Computed values

* Zr8Au (I4/mmm), (100) surface, 14.3 Å film: LDA (remark: doubtful: it includes the strain energy of another functional's geometry) γ_surf 2.14 J/m2
* AlZnAuSc(110) surface (F-43m, cubic), film 9.1 angstroms in thickness: PET-MAD-S 1.6 (machine-learned potential) γ_surf 1.06 J/m2
* BeHg3Te4 (I-42m): MACE-MPA-0 (machine-learned potential) elastic constant C44 21.78 GPa, ν_H 0.321, longitudinal sound speed in the polycrystalline material 2.846 km s⁻¹, v_t (polycrystal) 1.462 km s⁻¹, Debye temperature from elastic constants 151.9 K
* Ba5Ta4O15 (P-3m1), In substituting for Ta (3-fold site), 1 in 4: r²SCAN total spin magnetic moment of the cell 2 μ_B, maximum atom-resolved spin moment 0.645 μ_B
* OsCoF6(11-20) surface (R-3, rhombohedral), film 5.2 angstroms in thickness: r²SCAN (remark: doubtful: the reference from which the result counts may be unsound) γ_surf 0.83 J/m2
* Cd3STe2 (P3m1, trigonal), Se-for-S substitution (SeS), 1 of 4 replaced: r²SCAN a-axis lattice constant 4.493 Å, unit cell dimension c 11.01 Å, average nearest-neighbor distance at the 4-coordinate dopant site 2.721 Å, ΔV/V (per-atom volumes) 0.989 %
* SnWS4 (P-3m1, trigonal), neutral S-on-W antisite defect (SW), 48-atom supercell: r2SCAN+rVV10 (remark: doubtful: the moment doesn't fit the electron count, so bands are partly filled on this k-mesh) calculated HOMO-LUMO gap 0.000 eV
* RuO2 (C2/m), (100) surface, 6.9 Å film: HSE DOS near E_F (about ±0.2 eV) 0.178 states/eV per atom
* VTiC(110) surface (I4_1md, tetragonal), film 8.5 angstroms in thickness: GGA-PBEsol γ_surf 2.30 J/m2
* InAgPt6 (P4/mmm, tetragonal), Li-for-Ag substitution (LiAg), 1 of 4 replaced: HSE substitutional energy -1.66 eV
* TiNiAl2 (P3m1), (11-20) surface, 9.8 Å film: vdW-DF-cx (remark: doubtful: it includes the strain energy of another functional's geometry) γ_surf 1.64 J/m2
* CeCuAl (P-62m): GGA-PBEsol DOS near E_F (about ±0.4 eV) 2.909 states/eV per atom, spin polarization near the Fermi level 34.19 %, maximum atom-resolved spin moment 0.419 μ_B
* Ge2Si3C3 (Pm), B substituting for Ge (site 2 of 2), 1 in 8: r2SCAN+SOC (remark: doubtful: it includes the strain energy of another functional's geometry) substitutional energy -0.75 eV
* Al5NiLa3 (P31m, trigonal), Si-for-Al substitution (SiAl) (9-fold site), 1 of 15 replaced: r2SCAN+rVV10+SOC DOS near E_F (about ±0.4 eV) 0.589 states/eV per atom
* Al3AgCo2 (P4/mmm, tetragonal): GGA-PBEsol bulk modulus B_0 151 GPa
* Ni5Co3Nb4 (Amm2, orthorhombic): mTASK DOS near E_F (about ±0.4 eV) 0.906 states/eV per atom, spin polarization near the Fermi level -20.08 %, maximum atom-resolved spin moment 1.828 μ_B